Computed values

We ran r2SCAN on a trivalent silicon defect (bonded to two Si and one O) capped with F near the (001) Si/HfO$_{2}$ interface (0.6 Å from the bottom HfO$_{2}$/Si(001) interface (interface 2), on the Si side) (remark: one site in one model; the site was built around H, so may be tight; a lower structure may be missing; not checked against measurements) and found that its BE w.r.t. interstitial F at 7.9 Å into Si (BE > 0 if bound, E$_{F}$ = E$_{VBM}$ of Si) is 3.12 eV, its binding energy relative to interstitial F at a depth of 7.9 Å in the Si (positive if bound) with the Fermi level at Si midgap is 3.50 eV and its F binding energy referenced to an interstitial site 7.9 Å inside the Si (Fermi energy at the CBM of Si, positive if favorable) is 3.61 eV.